{"compound": "AlN(0001) with θ(NH2) = 0.75 and θ(NH3) = 0.25 per top-layer Al atom", "system": "reaction NH2* + BuPO3H2 → O2P(OH)Bu* + NH3 (BuPO3H2 = butylphosphonic acid), 1.00 nm² supercell", "method": "HSE06-D3(BJ)//r2SCAN+rVV10", "remark": "not checked against measurements; the polar slab has an unscreened field", "reaction energy to the fully separated products, referenced to the separated reactants [eV]": -1.21}
{"compound": "α-quartz SiO2(0001) with 9.7 F per nm²", "system": "etch step (*O)2SiF2 + CHF3(g) → (*O)SiF3 + *OCHF2 (CHF3 breaking the Si-O back bond), 1.44 nm² cell", "method": "transition-state theory on HSE06-D3(BJ)//r2SCAN+rVV10", "remark": "r2SCAN+rVV10 missed its lab check on barriers", "log10(r/s⁻¹) for barrier crossing per vacant site from the gas at 1 Torr and 25 °C": -52.5, "log10(r/s⁻¹) for barrier crossing per vacant site from the gas at 1 Torr and 250 °C": -29.6, "log10(r/s⁻¹) for barrier crossing per vacant site from the gas at 1 Torr and 600 °C": -17.2, "log10 of the elementary-step rate constant in s⁻¹ from the adsorbed state at T = 25 °C": -43.7}
{"compound": "a-InGaZnO (In:Ga:Zn = 1:2:1)", "system": "O atom (neighbours Zn at 2.10 Å (which has 4 O), In at 2.13 Å (6 O), In at 2.17 Å (4 O), In at 2.18 Å (6 O); 3.39 Å from the defect) at an O vacancy (charge +1; the missing O was bonded to 1 In and 2 Zn; nearest metals Zn at 1.8 Å, In at 1.8 Å, Zn at 1.9 Å, Ga at 3.5 Å and Ga at 3.7 Å)", "method": "r2SCAN meta-GGA", "remark": "a learned potential made the glass; this form is never the stable one in HSE06", "integrated s spin density within the atom's PAW sphere [electrons]": 0.007, "p component of the local spin magnetization in the PAW sphere [electrons]": 0.055}
{"compound": "surface reaction BH2Cl_ads → BH2_ads + Cl_ads on single-crystal Rh(211)", "method": "r2SCAN+rVV10//rev-vdW-DF2", "remark": "not checked against measurements; the slab's lower magnetic state isn't used", "energy change of the surface reaction, each species adsorbed on its own [eV]": -0.77}
{"compound": "α-Si3N4", "system": "interstitial Au atom (Au_i)", "method": "HSE06 hybrid DFT", "remark": "a lower state may be missing; spin-orbit coupling matters here, and is left out; less sure for a partly filled d or f shell; the host's gap may be too narrow; this method missed its lab check", "(+/0) donor level above the valence band [eV]": 3.63, "donor ionization energy (+/0) [eV]": 2.50, "acceptor ionization energy (0/-) [eV]": 3.89, "(0/-) acceptor level below the conduction band [eV]": 2.24}
{"compound": "Ta2Si", "space_group": "I4/mcm", "system": "off-center Cl on the Ta site", "method": "PBEsol + defect scattering theory", "remark": "not checked against measurements; spin-orbit coupling would change it", "orientationally averaged specific residual resistivity (dilute limit) [μΩ cm per at.%]": 73.8}
{"compound": "zinc-blende AlP", "space_group": "F-43m", "system": "Ga on Al's site, neutral, 1e20 defects/cm³", "method": "PBEsol (partly with r2SCAN force constants) + T-matrix and Boltzmann transport", "remark": "the same calculation in r2SCAN missed its lab check", "lattice thermal conductivity κL at 200 K [W m-1 K-1]": 79.1, "lattice thermal conductivity κL at 400 K [W m-1 K-1]": 39.9, "lattice thermal conductivity κL at 600 K [W m-1 K-1]": 26.7}
{"compound": "diamond cubic Si", "space_group": "Fd-3m", "system": "In on Si's site next to a vacancy of Si, charge -1, spin 1, about D3d symmetry, nucleus: Si with 3 Si at 2.35 to 2.39 Å and 1 In at 2.83 Å, with the most spin, mean of 6 alike", "method": "r2SCAN on HSE06 geometries", "atomic spin population (Voronoi partitioning) [electrons]": 0.191}
{"compound": "solid Pt(acac)2", "system": "molecular crystal, space group P-1, 1 formula unit per primitive cell", "method": "rev-vdW-DF2", "remark": "this method missed its lab check on differences between like compounds; melting and decomposition are ignored; this method overstates metal-organics' vapor pressures, on average over tenfold; this functional's sublimation energies depend on the pseudopotentials", "log10(p_vap/Pa) at 25 °C": -5.0, "log10(p_vap/Pa) at 125 °C": 0.4, "log10(p_vap/Pa) at 175 °C": 2.2, "log10(p_vap/Pa) at 225 °C": 3.6, "T_sub at a vapor pressure of 1 Torr [K]": 447}
{"compound": "amorphous oxide of Ga and Zn in the atomic ratio 5:1", "system": "O atom (bonded to 4 Ga; 3.31 Å from the defect) at an O vacancy (charge 0; the missing O was bonded to 2 Ga and 2 Zn; nearest metals Ga at 1.5 Å, Ga at 1.7 Å, Zn at 2.5 Å, Zn at 2.6 Å and Ga at 3.3 Å)", "method": "LAK on r2SCAN geometries", "remark": "such values missed their lab check; a learned potential made the glass", "nuclear quadrupole coupling constant C_Q of ¹⁷O [MHz]": -2.77}
{"compound": "ZrO2", "space_group": "P4_2/nmc", "system": "N dopant on an O site (NO), chemical potentials referenced to the elemental phases", "method": "r2SCAN with HSE06 band edges", "remark": "not checked against measurements", "formation energy ΔEf with the Fermi level at the center of the bandgap [eV]": 4.54, "most stable charge state with the Fermi level at midgap [e]": -1}
{"compound": "the gas-phase reaction BiH3 + H2O → BiH2(OH) + H2", "method": "PBE0-D3(BJ)", "size of the imaginary frequency along the reaction coordinate at the transition state [cm-1]": 1354, "breaking O-H bond length in the transition state [angstrom]": 1.178, "breaking Bi-H bond length in the transition state [angstrom]": 2.258, "TS H-H distance (new bond) [angstrom]": 1.063, "forming Bi-O bond length in the transition state [angstrom]": 2.278}
{"compound": "dissociative electron ionisation of an isolated SiH2FI molecule into SiHFI⁺, atomic hydrogen and 2 outgoing electrons", "method": "ωB97M-V//ωB97X-D3(BJ)", "remark": "not checked against measurements", "thermodynamic threshold (T = 0 K) [eV]": 11.55}
{"compound": "NiSi", "space_group": "Pnma", "system": "substrate-free layer, 0.17 nm thick, parallel to the (010) plane, 1 monolayer", "method": "r2SCAN meta-GGA", "remark": "this method missed its lab check on elements' work functions; as cut, the layer is separate chains rather than a bonded sheet; partly reconstructed from the ideal cut", "work function [eV]": 4.87}
{"compound": "titanium-doped wurtzite GaN (12.5% of the cation sites) with 4.17% compensating cation vacancies", "system": "no applied stress, one SQS realization with cell contents Ga40Ti6N48", "method": "r2SCAN+rVV10", "remark": "this method missed its lab check", "electronic dielectric constant in the basal plane": 5.66, "optical dielectric constant along the c-axis": 5.82}
{"compound": "polar orthorhombic (Pca21) Hf0.5Zr0.5O2 with Ni on 9.38% of the cation sites and compensating vacancies on 4.69% of the O sites", "system": "stress-free, one quasi-random Zr15Hf14Ni3O61 cell, uniform polarization reversal with oxygen crossing the cation planes, through Pbcm", "method": "DFT (PBEsol)", "remark": "the same calculation in r2SCAN+rVV10 missed its lab check; real films switch at far lower fields", "homogeneous-switching coercive field from the path's steepest slope, forward [MV/cm]": 21.7, "Ec,int from the path's maximum slope, backward direction [MV/cm]": 10.0}
{"compound": "aminated monoclinic HfO2(001), with 3.8 bridging NH2 and 3.8 bridging OH per nm²", "system": "(dimethylamino)trimethylsilane adsorbed, 1.06 nm² cell", "method": "r2SCAN+rVV10", "remark": "the slab has a lower form", "shortest N–H distance between the molecule and the surface (N in the molecule, H in the surface) [angstrom]": 2.10, "adsorbate net charge from Bader analysis [e]": 0.02}
{"compound": "gas-phase reaction AlH2(CH3CH(CH3)O) → AlH3 + CH3C(CH3)O", "method": "transition-state theory on ωB97M-V//PBE0-D3(BJ) with Lindemann falloff", "remark": "this method missed its lab check on main-group rates; the saddle lies below the separated products", "common logarithm of an upper bound to k in s⁻¹ at 300 °C, N2 bath gas at 100 Pa": 0.8}
{"compound": "bare (110) face of tungsten", "system": "reaction HfCl4 → HfCl3* + Cl* at a full inhibitor layer of hexafluoroacetylacetone (enol) (bound by Hhfac → C5HO2F6* + ½ H2; 2.0 per nm²), 1.48 nm² supercell, gas pressure 10 Pa", "method": "transition-state theory on rev-vdW-DF2//r2SCAN+rVV10", "remark": "not checked against measurements; an unconfirmed saddle; with estimated vibrations", "decadic logarithm of the reverse reaction rate constant, k in s⁻¹, at 250 °C": 11.4, "log10(r_fwd / s⁻¹) per site at 250 °C, reverse reaction neglected": 4.1}
{"compound": "a-InGaZnO (In:Ga:Zn = 4:1:1)", "system": "O atom (bonded to 3 In at 2.07 to 2.16 Å), quenched structure 1, no defects", "method": "LAK on r2SCAN geometries", "remark": "such values missed their lab check; a learned potential made the glass", "nuclear quadrupole coupling constant C_Q of ¹⁷O [MHz]": 2.22}
{"compound": "the reaction SiCl2CH3* → SiClCH3* + Cl* on Ru/Si-terminated CsCl-type RuSi(110)", "method": "harmonic transition-state theory on r2SCAN+rVV10//rev-vdW-DF2", "remark": "the same calculation in rev-vdW-DF2 missed its lab check on barriers", "lg(k_fwd/s⁻¹) at 200 °C": 4.5, "lg(k_fwd/s⁻¹) at 300 °C": 6.0, "lg(k_fwd/s⁻¹) at 400 °C": 7.0, "log10 of the site-normalized backward rate constant in s⁻¹ at unit coverages, 300 °C": 10.1}
{"compound": "interstitial H at the Σ3 (112)[1-10] STGB in CsCl-structured NiAl", "system": "number of solute atoms per unit GB area = 4.98 nm⁻²", "method": "r2SCAN + Landauer transport", "remark": "this method missed its lab check on pure metals' clean boundaries", "added area-specific resistance vs. the undoped boundary [fΩ m²]": 0.062, "specific resistance [fΩ m²]": 0.352, "mean electron reflectance [%]": 26.9, "area-normalised Landauer conductance, G/A [×10¹⁵ S/m²]": 0.7646}
{"compound": "gaseous Ta(NMe2)", "system": "name: (dimethylamido)tantalum", "method": "CCSD(T)//ωB97X-D3(BJ)", "remark": "not checked against measurements; not a one-electron transition, so may not be a spectrum's first strong band", "vertical ionization energy [eV]": 6.69}
{"compound": "N-adsorbed δ-Ni2Si(100) (Ni termination, axis order b < a < c)", "system": "surface cell area 1.05 nm²", "method": "optB88-vdW//rev-vdW-DF2", "remark": "not checked against measurements; the surface itself rearranges; may be far too high, as forms that rebuild the surface were set aside", "average formation energy per adsorbate at a coverage of 7.6 nm⁻², relative to gas-phase N2 [eV]": 0.32, "average formation energy per adsorbate at a coverage of 9.6 nm⁻², relative to gas-phase N2 [eV]": 0.41}